{"compound": "4H-carborundum", "space_group": "P6_3mc", "system": "carbon vacancy paired with an aluminum dopant on a silicon site, 4H polytype, charge -2, spin 1/2, on the hexagonal site of Si and the quasi-cubic site of C, about Cs symmetry, nucleus: C with 3 Si at 1.84 to 1.86 Å and 1 Al at 2.05 Å, 3.57 Å from the atom with the most spin, mean of 2 alike", "method": "HSE06", "smallest-magnitude principal component of the carbon-13 HFC tensor [MHz]": 9.98, "middle principal component of the carbon-13 HFC tensor (ordered by magnitude) [MHz]": 10.3, "largest-magnitude principal value of the ¹³C hyperfine tensor [MHz]": 15.8, "core-polarization correction to the ¹³C Fermi-contact hyperfine coupling [MHz]": -1.68}